Calculated properties

At the r2SCAN on r2SCAN+rVV10 geometries level, the adsorbed product of the step Ru(EtCp)2 → Ru(EtCp)* + EtCp* on Ru(0001) with one hcp-bound O atom per four top-layer Ru atoms (2×2 periodicity) (at a coverage of 0.99/nm²) (remark: the product may have lower forms) shows a work function with the adsorbate present of 3.52 eV.